Mg3Sc2 [R-3m] by r2SCAN+SOC → calculated band gap 0.00 eV
trigonal Ga2NP [P3m1, #156] by LDA (VWN) → calculated band gap 0.00 eV
monoclinic ordered CsNa1.5Li0.5P [Pm, #6] by CAM-B3LYP → calculated band gap 3.56 eV
orthorhombic ordered Mg0.5Cd0.5Cu2O3 [Pmm2, #25] by HSE (remark: doubtful: a missing or small moment may come from starting with too little spin, or none) → calculated band gap 0.00 eV
Zn3Be3Se5Te [P3m1] by GW (G₀W₀@r2SCAN) → calculated band gap 3.20 eV
w-BN [P63mc], +2.4% uniaxial strain along [1-100] by B3LYP → calculated band gap 7.33 eV; vs experiment: unstrained BN (hexagonal, P63/mmc): band gap 5.96 eV (indirect)
monoclinic KY2NbO6 [C2/m, #12], cell parameters taken from KLa2NbO6 by HSE → calculated band gap 5.31 eV
trigonal Ge3C [P3m1, #156], (10-10) in-plane biaxial strain of -2.4%, no out-of-plane cell relaxation by GGA-PBEsol → calculated band gap 0.00 eV
orthorhombic Cs2K2H3Br [Pmmm, #47] by HSE → calculated band gap 3.60 eV
stannite Cu2CdSiTe4 [I-42m, #121] by r2SCANh → calculated band gap 1.32 eV
Ti2W2N3 [I4/mmm] by r²SCAN → calculated band gap 0.00 eV
tetragonal Ti2Cd [I4/mmm, #139] by r2SCAN+rVV10 → calculated band gap 0.00 eV
orthorhombic Mg2ZnO3 [Immm, #71], +0.8% strain applied along the [001] axis by HSE → calculated band gap 4.68 eV
orthorhombic La2AlSi [Amm2, #38] by TPSS → calculated band gap 0.00 eV
tetragonal iron palladium [I41/amd, #141], (001) in-plane biaxial strain of +1%, no out-of-plane cell relaxation by r²SCAN → calculated band gap 0.00 eV
monoclinic YSAt [P21/m, #11], cell parameters taken from BiSAt by HLE16 → calculated band gap 3.08 eV
tetragonal Sc2PtAg [P4/mmm, #123] by HISS → calculated band gap 0.00 eV
trigonal Cs3F2Cl [P-3m1, #164] by GGA-PBEsol → calculated band gap 4.99 eV
LiNbO3-type magnesium metasilicate, at 4.5 GPa by revTPSS → calculated band gap 5.80 eV; vs experiment: MgSiO3 (enstatite, Pbca) at ambient pressure: band gap 8.8 eV (300 K, normal-incidence specular reflectance)
Hf3RuGa2 [P4/mmm] by HISS+SOC → calculated band gap 0.00 eV
tetragonal ordered Sn0.5Si0.5O2 [I-4, #82], (001) in-plane biaxial strain of +4.5%, no out-of-plane cell relaxation by DD-r2SCANH → calculated band gap 7.88 eV
orthorhombic HfNb5Pd2 [Immm, #71], -1% equibiaxial strain in (100) by r²SCAN → calculated band gap 0.00 eV
cubic Fr2ScInI6 [Fm-3m, #225] by DD-RSH-CAM → calculated band gap 3.59 eV
orthorhombic Hg2TiSe2S2 [Fmm2, #42] by r²SCAN → calculated band gap 0.95 eV
Sn4SiGe5 [Imm2], -1% biaxial strain in the (010) plane by DFT-LDA → calculated band gap 0.00 eV
tetragonal ordered Mg0.25Hg0.25Zn0.5S [I-42m, #121] by HSE → calculated band gap 2.68 eV
cubic CaRhCu4 [F-43m, #216], cell parameters taken from CaAgCu4 by WC → calculated band gap 0.00 eV
orthorhombic ScLu2TaO7 [Cmcm, #63] by DD-r2SCANH → calculated band gap 5.38 eV
K2CaCl4 [C2/m] by r²SCAN → calculated band gap 5.77 eV
BaZnAl3 [I4mm] by r²SCAN → calculated band gap 0.00 eV
rhombohedral AgNi3AuSn [R3m, #160] by HSE → calculated band gap 0.00 eV
orthorhombic GeNb3C3Sn [Pmm2, #25], (001) in-plane biaxial strain of +1.5%, no out-of-plane cell relaxation by HSE12s → calculated band gap 0.00 eV